KNaTiWN4 [I-4] by MACE-MPA-0 (machine-learned potential) => elastic Debye temperature θD 292.0 K
Cu8Ge [I4/mmm] by HSE => E_f -0.01 eV per atom
Ti6Zn2Al3In [I4mm] by SevenNet-l3i5 (machine-learned potential) => B0 120 GPa
HfSn3Zr4P2 [Fmmm] by HISS => calculated energy gap 0.00 eV
ZnHgO2 [C2/c] by optPBE-vdW => mean atomic volume 14.1 Å3/atom
SrCa2O3 [P-3m1], at 6 GPa by r²SCAN => static k value 13.4
lithium hexafluoroniobate [C2/m] by r²SCAN (remark: doubtful) => effective mass of electrons 7.81 m₀
KNaZn3O4 [Cm] by r²SCAN => mean Na-site bond distance (CN = 4) 2.245 Å
Zr3Au6Fe2Co [C2/m] by GGA-PBEsol (remark: without LO-TO splitting) => ω_max(Γ) 219 cm^-1
Hf2VC2 [R-3m] by PBEsol+DMFT => calculated energy gap 0.00 eV
HfTiNbSn [P4mm] by rVV10 (remark: doubtful: it includes the strain energy of another functional's geometry) => E_f -0.21 eV per atom
4H-silicon carbide [P63mc], -1.5% biaxial strain in the (11-20) plane, other dimensions held by HSE => calculated Eg^dir 4.417 eV [observed: unstrained SiC (3C, F-43m): smallest direct gap 5.8 eV (X5v-X1c critical point transition, assigned with band calculation, reflectivity)]
Cs2Cd3Zr2S8 [P-1] by r²SCAN (remark: without LO-TO splitting) => ω_max(Γ) 394 cm^-1
LaPd4Al3 [R-3m] by SG4 => E_f -0.85 eV per atom
CsRb2InBr4 [P2/m], +1.2% uniaxial strain along [010] by PET-MAD-S 1.6 (machine-learned potential) => energy relative to the unstrained structure 0.295 meV per atom, uniaxial tensile stress (negative in compression) 0.169 GPa
Ag2SrI4 [C2/m] by r²SCAN => mh* (harmonic average over directions) 0.886 m₀
Al3Y2GaN6 [P-6m2] by DSH => calculated Eg^dir 2.907 eV
RuZn2 [P4/mmm] by MACE-MPA-0 (machine-learned potential) => Hill-averaged shear modulus GH 37.88 GPa, modulus of elasticity (Hill average) 101.9 GPa, single-crystal elastic constant C11 185.1 GPa, single-crystal elastic constant C12 17.48 GPa, single-crystal elastic constant C13 118.1 GPa, single-crystal elastic constant C33 215.7 GPa
ordered Cd0.5Hg0.5S [C2] by LDA (remark: doubtful: it includes the strain energy of another functional's geometry) => mixing enthalpy with respect to P3221 HgS and P3221 CdS 9.183 meV per atom
TiTa4 [R-3m], -1.2% biaxial strain in the (0001) plane by EAM (force field) (remark: without LO-TO splitting) => ω_max(Γ) 236 cm^-1
La4Zn4Ge2InSn [Imm2] by TM (remark: doubtful: it includes the strain energy of another functional's geometry) => E_f -0.62 eV per atom
VMoN2 [P-3m1] by r²SCAN => resistivity–mean free path product in the basal plane 6.476 10⁻¹⁶ Ω m², ρ0 × λ (∥ c) 8.943 10⁻¹⁶ Ω m²
CuTaAl6 [P4/mmm] by HISS => near-Fermi-level density of states (DOS, window half-width ≈ 0.2 eV) 0.388 states/eV per atom
monoclinic Y2O3 [C2/m], +2.25% shear strain between [100] and [010] by r²SCAN => nearest-neighbor distance averaged over all atoms 2.231 Å, minimum first-shell coordination distance d_min of Y 2.186 Å, longest Y bond length in the first coordination shell 2.711 Å